According to B2GP-PLYP-D3(BJ)//ωB97X-D3(BJ), the gas-phase dissociative electron attachment e⁻ + Co(CO)(NO)(NMe3) → Co(NO)(NMe3)⁻ (as loosely held pieces) + CO (remark: not checked against measurements; another form is lower in this method) has a thermochemical threshold energy at 0 K of 1.60 eV. At the CCSD(T)//ωB97X-D3(BJ) level, the gas-phase dissociative electron attachment e⁻ + Y(NMe2)2(OH) → Y(NMe2)(OH) + NMe2⁻ (remark: not checked against measurements) shows a thermochemical threshold energy at 0 K of 3.06 eV. At the PBE0-D3(BJ)//ωB97X-D3(BJ) level, the gas-phase dissociative electron attachment e⁻ + CoFCl(tmeda) → CoF(tmeda) + Cl⁻ (tmeda: tetramethylethylenediamine) (remark: not checked against measurements) shows a thermochemical threshold energy at 0 K of 1.09 eV. At the B2GP-PLYP-D3(BJ)//ωB97X-D3(BJ) level, the gas-phase DI process e⁻ + MgH(NiPr2) → 2e⁻ + MgH⁺ + NiPr2 (remark: not checked against measurements) shows a thermochemical threshold energy at 0 K of 10.09 eV. According to CCSD(T)//ωB97X-D3(BJ), the gas-phase dissociative electron attachment e⁻ + Nb(NMe2)2 → Nb(NMe2) + NMe2⁻ (remark: not checked against measurements) has a thermochemical threshold energy at 0 K of 3.24 eV. At the r2SCAN-D4//ωB97X-D3(BJ) level, the dipolar dissociation (DD) channel e⁻ + WF5(NiPr2) → F⁻ + [WF4(NiPr2)]⁺ + e⁻ (gas phase) (remark: not checked against measurements) shows a thermochemical threshold energy at 0 K of 8.48 eV. At the ωB97M-V//ωB97X-D3(BJ) level, the gas-phase dissociative electron attachment e⁻ + BMe2(tBu) → BMe2 + tBu⁻ (remark: not checked against measurements) shows a thermochemical threshold energy at 0 K of 4.16 eV. At the PBE0-D3(BJ)//ωB97X-D3(BJ) level, the gas-phase dissociative ionization e⁻ + MoCl(NCMe)2 → MoCl(NCMe) + MeCN⁺ + 2 e⁻ (NCMe: acetonitrile) (remark: not checked against measurements; a ground state's spin is unsure) shows a thermochemical threshold energy at 0 K of 13.76 eV. At the ωB97M-V//ωB97X-D3(BJ) level, the gas-phase dissociative ionization e⁻ + P(NH2)(NHtBu)2 → P(NHtBu)2 + NH2⁺ + 2 e⁻ (remark: not checked against measurements) shows a thermochemical threshold energy at 0 K of 14.58 eV. At the PBE0-D3(BJ)//ωB97X-D3(BJ) level, the gas-phase ion-pair formation e⁻ + V(NtBu)I3 → VI3⁻ + NtBu⁺ (rearranged) + e⁻ (remark: not checked against measurements; the double hybrid and the other functionals disagree) shows a thermochemical threshold energy at 0 K of 6.37 eV. At the B2GP-PLYP-D3(BJ)//ωB97X-D3(BJ) level, the gas-phase dissociative electron attachment e⁻ + Ti(NCO)(NMe2)3 → Ti(NCO)(NMe2)2 + NMe2⁻ (remark: not checked against measurements) shows a thermochemical threshold energy at 0 K of 3.19 eV. At the B2GP-PLYP-D3(BJ)//ωB97X-D3(BJ) level, the gas-phase dissociative electron attachment e⁻ + Hf(NHtBu)(OMe)3 → Hf(NHtBu)(OMe)2⁻ + OCH3 (remark: not checked against measurements) shows a thermochemical threshold energy at 0 K of 4.89 eV. At the CCSD(T)//ωB97X-D3(BJ) level, the gas-phase dissociative electron attachment e⁻ + Mo(EtCp) → Mo⁻ + EtCp (remark: not checked against measurements) shows a thermochemical threshold energy at 0 K of 1.60 eV. At the B2GP-PLYP-D3(BJ)//ωB97X-D3(BJ) level, the gas-phase ion-pair formation e⁻ + ScH(NEtMe)2 → Sc(NEtMe)2⁺ (rearranged) + H⁻ + e⁻ (remark: not checked against measurements) shows a thermochemical threshold energy at 0 K of 7.38 eV. At the CCSD(T)//ωB97X-D3(BJ) level, the gas-phase dissociative electron attachment e⁻ + BMe2(OtBu) → BMe2 + OtBu⁻ (remark: not checked against measurements) shows a thermochemical threshold energy at 0 K of 3.97 eV. According to r2SCAN-D4//ωB97X-D3(BJ), the gas-phase dissociative ionization e⁻ + Co(CO)2(NO)(py) → Co(CO)2(py)⁺ + NO + 2 e⁻ (py: pyridine) (remark: not checked against measurements) has a thermochemical threshold energy at 0 K of 8.64 eV. According to CCSD(T)//ωB97X-D3(BJ), the gas-phase dissociative ionization e⁻ + BMe2(NEt2) → BMe2 + NEt2⁺ (rearranged) + 2 e⁻ (remark: not checked against measurements) has a thermochemical threshold energy at 0 K of 10.45 eV. According to r2SCAN-D4//ωB97X-D3(BJ), electron attachment to an isolated Y(OAc)3 molecule with dissociation into neutral Y(OAc)2 and the OAc⁻ anion (remark: not checked against measurements) has a thermochemical threshold energy at 0 K of 2.85 eV. At the PBE0-D3(BJ)//ωB97X-D3(BJ) level, the gas-phase dissociative electron attachment e⁻ + Ru(vtms)(CO)3 → Ru(vtms)(CO)2⁻ + CO (vtms: vinyltrimethylsilane) (remark: not checked against measurements) shows a thermochemical threshold energy at 0 K of -0.05 eV. At the PBE0-D3(BJ)//ωB97X-D3(BJ) level, the gas-phase dissociative electron attachment e⁻ + Ni(OH)(hfac) → Ni(OH)⁻ + hfac (hfac: hexafluoroacetylacetonato) (remark: not checked against measurements; a ground state's spin is unsure) shows a thermochemical threshold energy at 0 K of 3.31 eV. At the PBE0-D3(BJ)//ωB97X-D3(BJ) level, the gas-phase dissociative electron attachment e⁻ + Mg(OH)(Me-amd) → Mg(Me-amd)⁻ + OH (Me-amd: N,N'-dimethylacetamidinato) (remark: not checked against measurements) shows a thermochemical threshold energy at 0 K of 4.20 eV. According to r2SCAN-D4//ωB97X-D3(BJ), the process SbCl2(NiPr2)(g) + e⁻ → SbCl2(g) + NiPr2⁺(g, rearranged) + 2e⁻ (remark: not checked against measurements) has a thermochemical threshold energy at 0 K of 6.90 eV. According to PBE0-D3(BJ)//ωB97X-D3(BJ), the gas-phase dissociative electron attachment e⁻ + Co(vtms)(CO)(NO) → Co(vtms)(CO)⁻ + NO (vtms: vinyltrimethylsilane) (remark: not checked against measurements; a ground state's spin is unsure) has a thermochemical threshold energy at 0 K of 1.14 eV. According to ωB97M-V//ωB97X-D3(BJ), the gas-phase dissociative ionization e⁻ + SbH(NEtMe)2 → SbH(NEtMe) + NEtMe⁺ (rearranged) + 2 e⁻ (remark: not checked against measurements) has a thermochemical threshold energy at 0 K of 7.31 eV.